Computed values

pre-reaction complex of the gas-phase protolysis ZrCl4 + CH3C(O)OH → Zr(CH3C(O)O)Cl3 + HCl, in the singlet electronic state
functional: ωB97M-V//ωB97X-D3(BJ)
remark: not checked against measurements
relative enthalpy ΔH at 298 K (isolated reactants taken as zero): -86.3 kJ/mol

reactant complex of the gas-phase silylation Cu(P(CH3)3)(acac) + Si2H6 → Cu(P(CH3)3)(SiH3) + SiH3OC(CH3)(CHC(CH3)(O)), singlet; acac: acetylacetonate
functional: PBE0-D3(BJ)//ωB97X-D3(BJ)
remark: not checked against measurements
relative enthalpy ΔH at 298 K (isolated reactants taken as zero): -28.3 kJ/mol

entrance-channel complex of the gas-phase RuF5 + HCl → RuClF4 + HF protolysis, multiplicity = 4
functional: PW6B95-D3(BJ)//ωB97X-D3(BJ)
remark: not checked against measurements
relative enthalpy ΔH at 298 K (isolated reactants taken as zero): -69.8 kJ/mol

the reactant complex of the gas-phase protolysis Sn(CH3)3(OH) + H2O → Sn(CH3)2(OH)2 + CH4, singlet
functional: ωB97M-V//ωB97X-D3(BJ)
remark: not checked against measurements
relative enthalpy ΔH at 298 K (isolated reactants taken as zero): -30.0 kJ/mol

reactant complex of the gas-phase abstraction Ti(N(CH3)2)2Cl2 + NH2 → Ti(CH3NCH2)(N(CH3)2)Cl2 + NH3, spin-1/2 state
functional: ωB97M-V//ωB97X-D3(BJ)
remark: not checked against measurements
relative enthalpy ΔH at 298 K (isolated reactants taken as zero): -40.3 kJ/mol

reactant complex of the gas-phase reaction HfCpCl3 + Si(NH2)(OSiH3)3 → Hf(NHSi(OSiH3)3)CpCl2 + HCl, singlet; second reactant: a molecular model of an amino group on oxide; surface modeled: silicon oxynitride
functional: PBE0-D3(BJ)//ωB97X-D3(BJ)
remark: not checked against measurements
relative enthalpy ΔH at 298 K (isolated reactants taken as zero): -87.2 kJ/mol

intermediate in the gas-phase exchange of ligands between Nb(CH3O)5 and AlCl3 to give Nb(CH3O)4Cl and Al(CH3O)Cl2, in the singlet state, with the new bonds and those yet to be cleaved
functional: PW6B95-D3(BJ)//ωB97X-D3(BJ)
remark: not checked against measurements
relative enthalpy ΔH at 298 K (isolated reactants taken as zero): -213.7 kJ/mol

entrance-channel complex of the gas-phase Co(CH2CHCH2)(CO)3 + AlI3 → CoI(CO)3 + Al(CH2CHCH2)I2 exchange reaction, in the singlet electronic state
functional: ωB97M-V//ωB97X-D3(BJ)
remark: not checked against measurements
relative enthalpy ΔH at 298 K (isolated reactants taken as zero): -66.7 kJ/mol

reactant complex of the gas-phase protolysis Al(CH3CH(CH3)O)(CH3)F + HF → Al(CH3CH(CH3)O)F2 + CH4, in the singlet electronic state
functional: PBE0-D3(BJ)//ωB97X-D3(BJ)
remark: not checked against measurements
relative enthalpy ΔH at 298 K (isolated reactants taken as zero): -43.6 kJ/mol

entrance-channel complex of the gas-phase Hf(OH)3F + H2O → Hf(OH)4 + HF protolysis, in the singlet electronic state
functional: r²SCAN-D4//ωB97X-D3(BJ)
remark: not checked against measurements
relative enthalpy ΔH at 298 K (isolated reactants taken as zero): -60.5 kJ/mol

post-reaction complex of the gas-phase protolysis AlH(CH3)2 + H2O2 → AlH(CH3)(OOH) + CH4, in the singlet electronic state
functional: PW6B95-D3(BJ)//ωB97X-D3(BJ)
remark: not checked against measurements
relative enthalpy ΔH at 298 K (isolated reactants taken as zero): -164.9 kJ/mol

the product complex of the gas-phase protolysis V(N(CH3)2)4 + N2H4 → V(N(CH3)2)3(NH2NH) + HN(CH3)2, doublet
functional: r²SCAN-D4//ωB97X-D3(BJ)
remark: not checked against measurements
relative enthalpy ΔH at 298 K (isolated reactants taken as zero): -32.1 kJ/mol

reactant complex of the gas-phase ligand exchange NbCp(CO)4 + Al(CH3)3 → Nb(CH3)(CO)4 + Al(CH3)2Cp, in the singlet electronic state
functional: r²SCAN-D4//ωB97X-D3(BJ)
remark: not checked against measurements
relative enthalpy ΔH at 298 K (isolated reactants taken as zero): -21.3 kJ/mol

the reactant complex of the gas-phase ligand exchange Rh(MeCp)(chd) + AlCl3 → Rh(chd)Cl + Al(MeCp)Cl2, singlet; chd: 1,3-cyclohexadiene
functional: r²SCAN-D4//ωB97X-D3(BJ)
remark: not checked against measurements
relative enthalpy ΔH at 298 K (isolated reactants taken as zero): -80.5 kJ/mol

entrance-channel complex of the gas-phase ZrHF3 + AlH3 → ZrH2F2 + AlH2F exchange reaction, in the singlet electronic state
functional: PW6B95-D3(BJ)//ωB97X-D3(BJ)
remark: not checked against measurements
relative enthalpy ΔH at 298 K (isolated reactants taken as zero): -148.0 kJ/mol

entrance-channel complex of the gas-phase ScBr2I + HI → ScBrI2 + HBr protolysis, in the singlet electronic state
functional: PBE0-D3(BJ)//ωB97X-D3(BJ)
remark: not checked against measurements
relative enthalpy ΔH at 298 K (isolated reactants taken as zero): -60.3 kJ/mol